As1 Mo1(11$\bar{2}$0) [P$\bar{6}$m2] (6.6 Å film) was studied in DFT (r2SCAN), where its surface energy γ equals 1.9 J m⁻².
Within HSE06+D3, a two-dimensional crystal of F2 Nb1 S2 [P$\bar{1}$] (1 layer) is found to have a conduction band minimum below the vacuum level of 3.3 eV.